Computed values

Formula  Space group  Theory  Remark  Mean Fermi velocity [10⁵ m/s]
tetragonal Sr3Ga  P4/mmm  HSE12s  doubtful  3.849